First-principles data

Task: estimate the DFT (r2SCAN) result for the Mn-N pair (Mn on Ru's site and interstitial N) in Ru (P63/mmc) (96-site supercell, 3.35 Å apart, sharing 3 host neighbours, N beside 6 Ru) (remark: not checked against measurements; the functionals find different magnetic states).
Answer: Eb (positive if bound) 0.135 eV